Computed values

Q: What does RPBE ΔSCF on r2SCAN+rVV10 geometries give for a Mo atom (bonded to O and 4 Cl, and to Rh of the surface) of intact adsorbed MoOCl4 on clean Rh(111) surface (adsorbate coverage of 1.01 per nm²) (remark: not checked against measurements; at best metastable, as a reacted form is lower; less sure for a transition metal in a compound)?
A: The Mo 3d5/2 CLS after adding the surface's pre-adsorption work function (ref. Mo bonded to O and 4 Cl in MoOCl4 gas) is -5.55 eV.

Task: estimate the PBEsol ΔSCF on r2SCAN+rVV10 geometries result for a Mo atom (bonded to 4 N) of intact adsorbed Mo(NtBu)2(NMe2)2 on amorphous SiO2 bearing 4.1 fluorine atoms per square nanometer (adsorbate coverage of 0.69 per nm²) (remark: not checked against measurements; one small patch, and a learned potential made the glass; the surface is metastable, as it has a lower form; less sure for a transition metal in a compound).
Answer: core-level Mo 3d5/2 binding-energy shift (relative to Mo bonded to 4 N in gaseous Mo(NtBu)2(NMe2)2) 1.03 eV

Task: estimate the PBEsol ΔSCF on r2SCAN+rVV10 geometries result for a Mo atom (bonded to 4 N, and to 3 Mo of the surface) of intact adsorbed Mo(NMe2)4 on clean Mo(110) surface (adsorbate coverage of 0.89 per nm²) (remark: not checked against measurements; partly dissociated, with a bond stretched by over 18%; less sure for a transition metal in a compound).
Answer: core-level Mo 3d5/2 binding-energy shift (relative to Mo bonded to 4 N in gaseous Mo(NMe2)4, after adding the adsorbate-free surface's work function) -0.31 eV

Q: What does RPBE ΔSCF on r2SCAN+rVV10 geometries give for a Mo atom (in C5MoO5; bonded to 5 C, and to O of the surface) of reacted Mo(CO)6 (split into C5MoO5 (on O) and CO (on W)) on O-covered W(110) (0.50 ML, threefold sites, 2×1) (adsorbate coverage of 0.88 per nm²) (remark: not checked against measurements; other products may be lower; less sure for a transition metal in a compound)?
A: The Mo 3d5/2 core-level shift vs. Mo bonded to 6 C in gaseous molybdenum hexacarbonyl (adsorbate-free surface work function added) is -1.72 eV.